DFT results

Within HSE06, silicon incorporated on the yttrium sublattice next to nitrogen incorporated on the oxygen sublattice in cubic yttrium oxide (No. 206) (charge -1, spin 1/2, on the Y site with 6 O at a mean 2.28 Å, about C1 symmetry, nucleus: Y with 6 O at 2.22 to 2.78 Å, 3.89 Å from the atom with the most spin) (remark: hardly checked against measurements for such a metal; this charge is never the stable one; the orbital term is left out, and may be large; the isotropic part lacks core polarization) is found to have a ⁸⁹Y Fermi contact coupling a_iso of -67.5 MHz and an Y-89 axial HFCC b (A∥ = a_iso + 2b) of -5.24 MHz.